underdense amorphous InGaZnO₄ of density 5.53 g/cm³, H atom (neighbours Ga at 1.64 Å (which has 3 O), Zn at 1.74 Å (4 O); nearest O at 2.54 and 2.68 Å) at an O vacancy holding two H (charge +2; as one H on metal and a hydroxyl; the missing O was bonded to 1 Ga and 2 Zn; nearest metals Ga at 2.1 Å, Zn at 2.2 Å, Zn at 2.5 Å, Zn at 3.3 Å and Ga at 3.9 Å)
functional: HSE06 on r2SCAN geometries
remark: such values missed their lab check, which had only other elements; a learned potential made the glass
²H NMR quadrupolar coupling parameter C_Q: 0.079 MHz
EFG asymmetry parameter η: 0.27